DFT results

Task: estimate the r2SCAN result for the (010) surface of WZrSi2 (space group Pmc21) (14.9 Å film).
Answer: density of states within about 0.2 eV of the Fermi level 0.533 states/eV per atom